- initially clean buckled-dimer Si(100)-p(2×2) with 13.5 F atoms added per nm², one impact of a neutral 50 eV Ar atom, incident at 30° from the normal, on a line that passes 1.53 Å from F 1.0 Å above the top and 1.74 Å from F 0.9 Å above the top, slab at 0 K: r2SCAN+rVV10 on r2SCAN geometries (remark: not checked against measurements; a longer run might end differently; one trajectory, not a mean) residual energy change ΔE (relaxed slab and departed species at rest minus unperturbed slab and free projectile) 5.75 eV
- Si0.5Ge0.5(100)-(2×1), with one Cl on each dimer atom, one impact of a neutral 25 eV Xe atom, incident along the normal, on a line that passes 0.53 Å from Cl 2.0 Å above the top and 1.22 Å from Ge at the top, slab at 0 K: PBEsol on r2SCAN geometries (remark: not checked against measurements; a longer run might end differently; the slab is thin for this impact; one trajectory, not a mean) residual energy change ΔE (relaxed slab and departed species at rest minus unperturbed slab and free projectile) 3.90 eV